Computed values

Within r2SCAN, ordered Cd0.25Zn0.75WO4 (P2, no. 3) (ε_biax = +2% in the (100) plane) is found to have a strain perpendicular to the (100) plane of -1.562 %.
Within rVV10, Cu2SiO3 (Cmc21, no. 36) (ε_biax = +1.6% in the (100) plane) is found to have a strain perpendicular to the (100) plane of -2.289 %.
Within r2SCAN, the Ca-Mg-Ag compound CaMg2Ag2 (I4/mmm, no. 139) (ε_biax = +2% in the (100) plane) (remark: doubtful: the k-mesh, or the interpolation on it, may be too coarse) is found to have a strain perpendicular to the (100) plane of -2.944 %.
Within r2SCAN, RbSiH2 (C2, no. 5) (ε_biax = +2% in the (100) plane) is found to have a strain perpendicular to the (100) plane of -1.695 %.